Calculated properties

formula & case & method & remark & standard reduction potential vs SHE [V] \\
\hline
cathodic half-reaction [AsO2(HPO4)(OH)]²⁻ + 2 H⁺ + 2 e⁻ → [As(PO4)(OH)2]²⁻ + H2O in aqueous medium & ligand, in any protonation state: phosphate & DLPNO-CCSD(T)/CBS//B3LYP-D4 plus ωB97M-V/SMD solvation with no outer waters & the same calculation in ωB97M-V/SMD missed its lab check; the method's mean absolute error on like measurements is 0.29 V & 0.51 \\
the aqueous half-reaction [TiOCl2(H2O)3] + e⁻ ⇌ [TiCl2(OH)2(H2O)2]⁻ & - & r2SCAN-D4/SMD//B3LYP-D4 with 12 explicit outer waters & the method's mean absolute error on like measurements is 0.30 V & -0.80 \\
one-electron reduction of aqueous [TiOCl3(H2O)2]⁻ to [TiCl3(OH)2(H2O)]²⁻ & - & ωB97M-V/C-PCM//B3LYP-D4 with no outer waters and a literature proton hydration energy & the same calculation in ωB97M-V/SMD missed its lab check & -0.40 \\
aqueous [GeF(OH)5]²⁻/[GeOF(OH)]²⁻ couple (2 H⁺ and 2 e⁻ consumed, 3 H2O released) & - & r2SCAN-D4/SMD//B3LYP-D4 with no outer waters & the same calculation in ωB97M-V/SMD missed its lab check; the method's mean absolute error on like measurements is 0.26 V & -0.53 \\
[MoO3Cl2(H2O)]²⁻, H⁺/[MoOCl2(OH)3]²⁻ couple in aqueous solution & - & PBE0-D3(BJ)/SMD//B3LYP-D4 with no outer waters & the same calculation in ωB97M-V/SMD missed its lab check; the method's mean absolute error on like measurements is 0.38 V & 0.01 \\
cathodic half-reaction [TiF6]²⁻ + e⁻ → [TiF6]³⁻ in aqueous medium & - & PBE0-D3(BJ)/SMD//B3LYP-D4 with 12 explicit outer waters & the method's mean absolute error on like measurements is 0.19 V & -0.74 \\
[TiCl3(OH)(H2O)2]/[TiCl3(OH)(H2O)2]⁻ couple in aqueous solution & - & r2SCAN-D4/SMD//B3LYP-D4 with no outer waters and a literature proton hydration energy & the same calculation in ωB97M-V/SMD missed its lab check; the method's mean absolute error on like measurements is 0.26 V & -0.46 \\
reduction of aqueous [VOF(OH)(H2O)3] by one electron and one H⁺ to give [VF(OH)2(H2O)3] & - & PBE0-D3(BJ)/SMD//B3LYP-D4 with no outer waters & the same calculation in ωB97M-V/SMD missed its lab check; the method's mean absolute error on like measurements is 0.38 V & 0.44 \\